[HSE06] trigonal Sn2CdBr6 [#162]: theoretical energy band gap = 3.00 eV